An indium atom occupying a molybdenum lattice site (site 2 of 2) in titanium molybdenum nitride (TiMoN2) (P3m1) (1 in 8) was studied in LDA, where its electronic density of states near the Fermi level (within about 0.4 eV) equals 0.517 states/eV per atom. Within optB88-vdW, a magnesium atom occupying a manganese lattice site in Heusler Ni2MnSn (25% Mg) is found to have an electronic density of states near the Fermi level (within about 0.4 eV) of 0.588 states/eV per atom, a spin polarisation near the Fermi level of -17.19 %, a M_tot per cell of 11.25 Bohr magnetons and a largest atomic spin magnetic moment of 3.338 Bohr magnetons. A phosphorus atom occupying a carbon lattice site (next to 2 Hf and 4 Zr) in HfZr4C2N3 (Cm) (1 in 6) was studied in PBEsol, where its electronic density of states near the Fermi level (within about 0.4 eV) equals 0.263 states/eV per atom. barium bismuth lead oxide (Ba2BiPbO6) (C2/m) was studied in LDA, where its electronic density of states near the Fermi level (within about 0.4 eV) equals 0.098 states/eV per atom and its E_mix (ref. BaBiO3 and BaPbO3, both C2/m) equals -6.925 meV/atom. Within optB88-vdW, a neutral vacant selenium site in TiSeS (P-3m1) (24-atom cell) (remark: doubtful) is found to have an electronic density of states near the Fermi level (within about 0.4 eV) of 0.425 states/eV per atom. Within PBE, fluorite-type CoSi2 (Fm-3m) is found to have an electronic density of states near the Fermi level (within about 0.4 eV) of 0.348 states/eV per atom. Within LDA, tantalum niobium vanadium nitride (TaNbVN3) (P3m1) is found to have an electronic density of states near the Fermi level (within about 0.4 eV) of 0.151 states/eV per atom. Within revTPSS, Zr4CN3 (C2/m) is found to have an electronic density of states near the Fermi level (within about 0.4 eV) of 0.286 states/eV per atom. Within PBE, Sn2Si6C7Ge (P3m1) is found to have an electronic density of states near the Fermi level (within about 0.4 eV) of 0.109 states/eV per atom. Within LDA, zirconium molybdenum sulfide (ZrMoS4) (Pmma) is found to have an electronic density of states near the Fermi level (within about 0.4 eV) of 0.563 states/eV per atom. Within optB86b-vdW, testibiopalladite (PdSbTe) is found to have an electronic density of states near the Fermi level (within about 0.4 eV) of 0.451 states/eV per atom. Co7Al9 intermetallic (Pm-3m) was studied in PBEsol, where its electronic density of states near the Fermi level (within about 0.4 eV) equals 0.543 states/eV per atom, its spin polarisation near the Fermi level equals 10.98 % and its largest atomic spin magnetic moment equals 0.320 Bohr magnetons.